Computed values

cubic GeTe [Fm-3m] by HSEsol -> ΔE$_{f}$ -0.05 eV/atom; vs experiment: GeTe (R3m): formation enthalpy = -33.4 kJ/mol (298 K)
BiIn2Te4 [R-3m] by optB86b-vdW -> ΔE$_{f}$ -0.23 eV/atom